r²SCAN run on N on O's site in amorphous In-Zn oxide (In:Zn = 1:1), at an O site originally bonded to In at 2.08 Å, In at 2.09 Å, In at 2.26 Å, In at 2.33 Å (remark: a learned potential made the glass; not checked against measurements, and a related check on crystals missed; a single hole may be bound too weakly; one site in one model; includes a lasting rearrangement of the glass) finished: effective correlation energy U_eff = 0.19 eV
RPBE//r2SCAN+rVV10 run on bare tungsten(110), reaction C4H9* + H2 → C4H10 + H* at a full inhibitor layer of butanethiol (bound by BuSH → C4H9* + S* + ½ H2; 2.7 per nm²), 1.48 nm² cell (remark: r2SCAN+rVV10 missed its lab check on layers' densities and losses) finished: reaction energy from the separated reactants to the adsorbed products = -1.10 eV, ΔE_rxn (separated reactants → separated products) = -1.53 eV, gaseous product desorption energy = -0.43 eV
HSE06 on r2SCAN geometries run on amorphous In-Ga-Zn oxide (In:Ga:Zn = 3:1:2), O atom (bonded to 3 In and 1 Ga at 2.00 to 2.45 Å), defect-free, quenched sample 6 (remark: such values missed their lab check; a learned potential made the glass) finished: nuclear quadrupole coupling constant C_Q of ¹⁷O = -2.06 MHz
rev-vdW-DF2 run on SiCl₂CH₃* → CH₃* + SiCl₂* on the Si-terminated (101̄1) surface of hexagonal MoSi₂ finished: C-Si separation at the saddle point for the dissociating bond = 2.16 Å, ν_imag of the transition state (magnitude, slab frozen) = 224 1/cm, net adsorbate charge at the transition state from Bader analysis = -0.45 e, ZPE difference between transition state and initial state = -0.05 eV
ωB97M-V//ωB97X-D3(BJ) run on gas-phase dissociation Ge(hmds)⁺ → Ge⁺ + hmds, hmds: bis(trimethylsilyl)amido (remark: not checked against measurements) finished: D(0 K) = 5.77 eV
r²SCAN run on a-InGaZnO₄, Zn atom (bonded to 5 O; 3.63 Å from the defect) at an O vacancy holding one H (charge +1; as H on metal; the missing O was bonded to 3 In and 1 Ga; nearest metals In at 2.1 Å, In at 2.2 Å, Ga at 2.3 Å, In at 2.3 Å and Ga at 3.3 Å) (remark: not checked against measurements; a learned potential made the glass; without the cell's charged background, about 0.2 eV higher per unit of positive charge; with the core hole its sign may differ) finished: initial-state Zn 1s core-level binding energy shift relative to the Zn average in the defect-free film = 0.10 eV, ΔE_B(Zn 1s, initial state) with respect to the same site in the defect-free cell = 0.17 eV
r2SCAN-D4//ωB97X-D3(BJ) run on the gas-phase ligand exchange WOCl4 + AlH(CH3)2 → WH(O)Cl3 + Al(CH3)2Cl (remark: not checked against measurements; one step's saddle wasn't found in DFT) finished: enthalpy of the singlet transition state for step 2 of 2 relative to the separated reactants at 298 K = -95.5 kJ/mol
r2SCAN with HSE06 band edges run on sellaite (F₂Mg), Zn interstitial (Znᵢ) (remark: a further charge may be stable; a lower state may be missing; the guest may have taken a host atom's site) finished: maximum stable charge state = 2 e
r2SCAN-D4//ωB97X-D3(BJ) run on gas-phase dissociative ionization e⁻ + Co(CO)(NO)(CNMe) → Co(CO)(NO)⁺ + CNMe + 2 e⁻, CNMe: methyl isocyanide (remark: not checked against measurements) finished: 0 K thermochemical limit for the reaction = 9.79 eV
harmonic transition-state theory on r2SCAN+rVV10//rev-vdW-DF2 run on SiH₃OC(CH₃)(CHC(CH₃)(O))* → acac* + SiH₃* on Ru(0001), acac: acetylacetonate (remark: the same calculation in rev-vdW-DF2 missed its lab check on barriers; it probably has a faster way to split; only an estimate, as no saddle converged; a reactant or product has no intact minimum) finished: log10 k_b (s⁻¹ per site, unit coverages) at 300 °C = 4.1
r2SCAN ΔSCF on HSE06 geometries run on amorphous HfO2 on amorphous In3GaZn2O8, Ga atom (bonded to 3 O at 1.85 to 1.98 Å and 1 Zn at 2.48 Å; 5.2 Å from the defect's centre; 1.1 Å into the amorphous In3GaZn2O8 from the interface) at an O vacancy with added H (charge +1; 0.4 Å into the amorphous HfO2 from the interface) in a stack (remark: atoms' shifts narrowly missed their lab check; one small model of the interface; atoms move off their sites; the passivant doesn't stay bonded at the defect) finished: Ga 2p core-level shift with respect to the mean binding energy in the interior of a-In₃GaZn₂O₈ without the defect = -0.14 eV
transition-state theory on rev-vdW-DF2//r2SCAN+rVV10 run on bare molybdenum(110), reaction C4H9S* → C4H8 + SH* at a full inhibitor layer of butanethiol (bound by BuSH → C4H9S* + ½ H2; 5.9 per nm²), 1.54 nm² cell (remark: r2SCAN+rVV10 missed its lab check on layers' densities and losses; a higher saddle may lie on the way; the loss may only thin the layer; with estimated vibrations) finished: base-10 logarithm of the per-site net rate in s⁻¹ at 150 °C, assuming no competing reactions = -8.1, base-10 logarithm of the per-site net rate in s⁻¹ at 250 °C, assuming no competing reactions = -4.0, base-10 logarithm of the per-site net rate in s⁻¹ at 350 °C, assuming no competing reactions = -1.3, base-10 logarithm of the per-site net rate in s⁻¹ at 450 °C, assuming no competing reactions = 0.8
r2SCAN+rVV10 with PBEsol's Born charges and ε∞ run on Ca-doped rutile TiO₂ with 1 Ca replacing Ti and 2 interstitial H per 8 formula units, lowest arrangement found, stress-free, space group Cm, the ideal rutile cell's axes a ≤ b, single domain at 0 K and fixed strain (remark: this method missed its lab check; undoped rutile TiO2 comes out much too soft) finished: effective dielectric constant along the b axis over a ±1 MV/cm field range = 71.2, induced dipole moment per unit volume along b at 1 MV/cm (dielectrically stiffer sense) = 5.86 μC cm⁻², stored energy density at 1 MV/cm along the b axis for the stiffer field polarity = 2.86 J/cm³, electric-field-induced polarisation under 1 MV/cm in the more polarisable sense of the b axis = 6.57 μC cm⁻², stored energy density ∫E dP from 0 to 1 MV/cm along b, on the softer side of the P–E curve = 3.33 J/cm³
PBEsol ΔSCF on r2SCAN+rVV10 geometries run on monoclinic HfO₂(1̄11) hydroxylated to 2.3 bridged and 2.3 terminal OH groups/nm², surface Hf atom (bonded to 6 O, and to I of the adsorbate; 1.5 Å below the adsorbate-free surface's top heavy atom) beside the adsorbed product of the step O-HfI3* + H2O → O-HfI2(OH)* + HI (earlier: HfI4 binds at O-H and loses I as HI), coverage 0.76 per nm² (remark: its lab check passed, but had no case like this; its calibration, in a metal, may not carry over; the product may have lower forms; less sure for a transition metal in a compound) finished: Hf 4f7/2 binding energy (referenced to the vacuum level of the adsorbate-free surface, calibrated to one measured line) = 21.21 eV
HISS run on interstitial H near the interface of amorphous HfO2 on amorphous Al2O3, 1.4 Å into the amorphous Al2O3 from interface 2, bonded to 1 O at charge +1, bonded to 2 Hf at charge -1 (remark: one site in one model; a metastable level in HSE06; the H stays a proton, with its electrons on the stack's own atoms; not converged with the cell's size; its depth differs with its charge; the same calculation in HSE06 missed its lab check) finished: Fermi level above the amorphous HfO₂ VBM at which charge states 0 and -1 have equal formation energy = 2.42 eV
r²SCAN run on cation-codoped polar orthorhombic ZrO₂ containing Sc (6.25% of cation sites) and Nb (6.25% of cation sites), stress-free, one quasi-random Zr28Sc2Nb2O64 cell, single domain, axis 1 the long one and 3 along the polarization as counted from fluorite (remark: not checked against measurements) finished: piezoelectric coefficient d33 = -1.8 pm/V, piezoelectric coefficient d31 = -5.1 pm/V, piezoelectric coefficient d32 = -3.0 pm/V, piezoelectric coefficient d15 = -4.5 pm/V, piezoelectric coefficient d24 = 9.1 pm/V, effective piezoelectric coefficient d33,f of a clamped film along c = -4.06 pm/V